Computed values

Q: What does DFT (LDA) give for Y7InO12 (Pm) (remark: doubtful: it includes the strain energy of another functional's geometry)?
A: The mixing energy relative to Y2O3 and In2O3 in the P21/m structure is 17.39 meV/atom.